Simulation summary

| Formula | Space group | Theory | Total magnetic moment per atom [μ_B/atom] |
|---|---|---|---|
| CN₂S₂Cl | Cmmm, no. 65 | r2SCAN+D4 | 0.0 |